First-principles data

Mg3Zr2O7 (I4/mmm) was studied in DFT (r2SCAN), where its net spin moment equals 0.00 Bohr magnetons per atom.